Calculated properties

SrTaP2Br (Ima2) by DFT (PBEsol) -> volumetric mass density 5.620 g/cm^3, avg. NN distance rNN 2.572 Å, a-axis length 9.626 Å, unit cell dimension b 7.122 Å, lattice constant c 7.075 Å, mean bond length between the Br site and its 4 nearest neighbours 2.980 Å
hexagonal Gd2O3, +1.6% uniaxial strain along [0001] by DFT (PBE) -> magnetization M 2.8 μB/atom
ScAl3C3 (P63/mmc), +0.5% uniaxial strain along [0001] by CHGNet 0.3.0 (machine-learned potential) -> wavenumber of the lowest-lying optical phonon at the Brillouin zone centre (negative if imaginary) -60.81 1/cm
WMo2 (P-3m1), +1% biaxial strain in the (0001) plane by optB88-vdW -> wavenumber of the lowest-lying optical phonon at the Brillouin zone centre (negative if imaginary) 164.6 1/cm
Sc4Al3N7 (R3m) by DFT (r2SCAN) -> mean atomic volume 10 Å³/atom
In2GaAlP4 (P1), P1 order with 58% unlike pairs by DFT (PBE) (remark: doubtful: it includes the strain energy of another functional's geometry) -> relative energy vs. the Cm ordering with 46% heteroatomic pairs -8.700 meV per atom
Mg5ZnO6 (Cmmm) by DFT (PBEsol) -> largest Zn–ligand distance in the first coordination shell 2.140 Å
NbWMo2S8 (Imm2), -1.5% biaxial strain in the (010) plane by PBE+D3(BJ) -> mean atomic volume 17 Å³/atom
W2Si3C5 (R3m) by PET-OMAD-S (machine-learned potential) -> mean atomic volume 11 Å³/atom
Ba2TiPbO6 (P4/mmm) by MACE-MPA-0 (machine-learned potential) -> shear modulus (VRH average) 73.31 GPa, VRH-averaged elastic modulus E 185.6 GPa, C11 235.4 GPa, C12 81.03 GPa, C13 83.54 GPa, C33 221.7 GPa
Hf2Ti3B2C3 (Cm), -0.5% biaxial strain in the (010) plane by DFT (LDA) -> near-Fermi-level density of states (DOS, window half-width ≈ 0.2 eV) 0.304 states/eV per atom
LuCr4Al8 (I4/mmm) by DFT (PBE) -> a-axis length 8.881 Å, lattice constant c 5.051 Å
LaPdGa6 (P4/mmm) by DFT (PBE) -> mean atomic volume 20 Å³/atom
Pd2HgAg (C2/m) by LAK -> total DOS at the Fermi energy 0.455 states/eV per atom, Fermi-surface average of vF 5.931 10⁵ m/s
KCr3TaO9 (Pmn21) by PBE+U -> maximum spin magnetic moment on a single atom 2.420 μB
akimotoite (MgSiO3) (R-3) by GW (G₀W₀@PBEsol) -> theoretical minimum direct band gap 8.428 eV [experiment: MgSiO3 (enstatite, Pbca): band gap 8.8 eV (300 K, normal-incidence specular reflectance)]
ordered Mg0.5Zn0.5O (R-3m), +2% biaxial strain in the (0001) plane by revPBE+D3(BJ) -> mean atomic volume 10 Å³/atom
Sc2AlN3 (R3) by DFT (r2SCAN) -> elastic Debye temperature θD 617.6 K
CdHgZnS3 (P3m1), -2.4% biaxial strain in the (0001) plane by GW (G₀W₀@PBE) -> theoretical minimum direct band gap 0.994 eV
Ta4Co7Ge6 (Im-3m) by DFT (PBE) -> wavenumber of the lowest-lying optical phonon at the Brillouin zone centre (negative if imaginary) 11.18 1/cm
ordered SrZr0.5Ti0.5O3 (P4mm) by DFT (PBE) -> volumetric mass density 5.056 g/cm^3, avg. NN distance rNN 2.118 Å, a-axis length 4.044 Å, lattice constant c 8.241 Å, minimum pair distance r_min around Ti sites 1.827 Å
TiZr2TaSe8 (C2/m), +1.5% biaxial strain in the (100) plane, other dimensions held by DFT (PBEsol) -> theoretical band-gap energy 0.0 eV
SiC (P3m1), +3% uniaxial strain along [0001] by DFT (PBE) -> theoretical minimum direct band gap 3.018 eV [experiment: unstrained SiC (cubic, F-43m): smallest direct gap 6.0 eV (300 K)]
Pb2HfZrO6 (P4mm), -1.6% biaxial strain in the (110) plane by DFT (PBE) -> theoretical band-gap energy 2.2 eV
Sr3Hf2SnO9 (P-3m1), +1.6% biaxial strain in the (0001) plane by DFT (PBEsol) -> lattice strain perpendicular to the (0001) planes -1.248 %
Au2Cu3NiSn2 (Pm) by MACE-MPA-0 (machine-learned potential) (remark: without LO-TO splitting) -> highest Γ-point phonon frequency 168 1/cm
ordered Hf0.25Zr0.25Ti0.5O2 (P422) by MACE-MPA-0 (machine-learned potential) -> ΔHf -3.4 eV atom⁻¹
VMoGeSi3 (Amm2) by WC -> ΔHf -0.4 eV atom⁻¹
Ti4MoN5 (R-3m) by DFT (PBE) (remark: doubtful) -> near-Fermi-level density of states (DOS, window half-width ≈ 0.2 eV) 0.421 states/eV per atom
ScNbCl8 (P2) by hybrid DFT (HSE06) -> theoretical minimum direct band gap 2.637 eV
SnSi4C5 (R3m) by SevenNet-l3i5+D3(BJ) (machine-learned potential) -> shear modulus (VRH average) 113.1 GPa, VRH-averaged elastic modulus E 289.2 GPa, C11 388.6 GPa, C12 168.6 GPa, C13 102.6 GPa, C33 432.9 GPa
ordered Co2Si0.75Ge0.25 (Pm), spins ferromagnetic by DFT (PBE) (remark: doubtful: it includes the strain energy of another functional's geometry) -> ΔHf -0.3 eV atom⁻¹